Simulation summary

Q: What does DFT-HSE06 give for Zn2Ti3Ta2O13 [P-1]?
A: The HSE06 bulk modulus is 171 GPa, the modulus of rigidity from HSE06 is 72 GPa and the Young's modulus E from the HSE06 hybrid functional is 189 GPa.

Task: estimate the DFT-HSE06 result for Mg5Ta4O15 [P1].
Answer: HSE06 bulk modulus 173 GPa, modulus of rigidity from HSE06 94 GPa and Young's modulus E from the HSE06 hybrid functional 239 GPa

Task: estimate the DFT-HSE06 result for Al3VO6 [R3].
Answer: HSE06 bulk modulus 249 GPa, modulus of rigidity from HSE06 129 GPa and Young's modulus E from the HSE06 hybrid functional 330 GPa